## ZnInGaO4 (R3m), interstitial N
G₀W₀@r2SCAN + r2SCAN relaxation energies results
remark: a lower state may be missing; an unsure finite-size correction; a charge may not be stable; the host's gap may be too narrow; not converged with the cell's size; not checked against measurements
transition level ε(3+/2+) measured from the VBM: 1.09 eV